Calculated properties

compound, space group, method, net spin moment [μB per atom]
In2ICl, Amm2, DFT-r2SCAN, 0.00